First-principles data

We ran rev-vdW-DF2 on the band of the rock of CH2 bonded to two C (the higher in wavenumber of 2 such; one mode per cell) at the reacting site after the step Ru(chd)(CO)3 → Ru(chd)(CO)2* + CO (chd = 1,3-cyclohexadiene) on SiO2(101) (α-cristobalite, 4.9 single silanols/nm²) (1.6 nm² per periodic cell) (remark: not checked against measurements; the product may have lower forms) and found that its integrated IR absorption intensity per cell, polarised along the surface normal is 2.6 km/mol.